DFT results

- Mo3Al in Pm-3n, free-standing 0.93 nm thick (100) film, 7 atomic layers, both faces Al/Mo-terminated: RPBE on rescaled r²SCAN geometries density of states at the Fermi level 0.810 states/(eV atom)
- Si–N bond cleavage in the silicon nitride cluster model Si(NH₂)₃-N(SiH₃)₂ by HF with acetic acid in aqueous solution, associative reaction path, 1 M etchant as a preformed complex, 3 added explicit waters: ωB97M-V/SMD//B3LYP-D4 (remark: this method missed its lab check; the change with temperature is unreliable; probably overstates the barrier, as another protonated group would leave first; another path, with a much lower barrier, may be taken instead; ωB97M-V's Si-N barriers are far below those from measured etch rates) maximum Gibbs energy rise from the reactants or any on- or off-path minimum to a later transition state at 80 °C 83.4 kJ/mol, common logarithm of the transition-state theory (TST) rate per bond per second with 1 molar pre-associated etchant at 80 °C 0.5
- gaseous HfCp2H⁻, triplet, anion of: bis(cyclopentadienyl)hydridohafnium: ωB97X-D3(BJ) (remark: a ground state's spin is unsure; more diffuse functions might bind the anion more) shortest distance from the central hafnium atom to a ligand carbon atom 2.439 Å, longest Hf–C distance from the central atom to a ligand 2.511 Å, Hf–H interatomic distance (central atom to ligand) 1.938 Å, θ(Cp-Hf-Cp) 143 degrees, angle subtended at Hf by the cyclopentadienyl ring centre and the H atom 109 degrees
- P21/c ZrO₂ with 6.25% of the cations replaced by La and 3.12% by W, σ = 0, single SQS configuration, Zr₂₉La₂WO₆₄: r²SCAN+rVV10 (remark: not checked against measurements) average high-frequency dielectric constant ε∞ 4.95
- bare C54-TiSi2(001), reaction HfCl4 → HfCl4* (between the inhibitors) at a full inhibitor layer of bis(dimethylamino)dimethylsilane (bound by SiMe2(NMe2)2 → SiC4H12N* + C2H6N*; 1.3 per nm²), 1.57 nm² cell, gas at 10 Pa: transition-state theory on r²SCAN+rVV10 (remark: not checked against measurements; from a constrained structure, not a true saddle; the slab has a lower form; the top may be a constrained point on the way into the layer; with estimated vibrations) log10 of the first-order pre-exponential factor for reaction of the adsorbed species in s⁻¹ at 250 °C 13.5, log10 of the rate constant from the adsorbed state in s⁻¹ at 250 °C 12.4
- amorphous HfO₂ surface with an F coverage of 6.7 nm⁻², reaction Hf* + 4 F* + 2 SiH4(g) → Hf vacancy + HfH2F2(g) + 2 SiH3F(g) at a top Hf atom (originally bonded to 5 F and 1 O), A = 1.19 nm² per surface cell: rev-vdW-DF2//r²SCAN+rVV10 (remark: r2SCAN+rVV10 missed its lab check on which materials etch; one patch of a glass that a learned potential made; the surface is metastable, as it has a lower form) energy of the overall reaction per atom removed 5.58 eV
- bond cleavage in gaseous SeI₂⁻ yielding SeI⁻ and a neutral I atom: ωB97M-V//ωB97X-D3(BJ) (remark: not checked against measurements) dissociation energy (T = 0 K) 1.40 eV
- the first intermediate in the aqueous cleavage of the Si-N bond of Si(NHSiH3)3-NH2 (a cluster model of silicon nitride) by F⁻, 3 further explicit waters, etchant at 1 mol/L, associative path; at this point: adduct: B3LYP-D4/C-PCM length of the Si–N bond to the leaving group 1.836 Å, length of the new Si-F bond 1.842 Å, angle between the newly formed bond and the leaving-group bond 177 degrees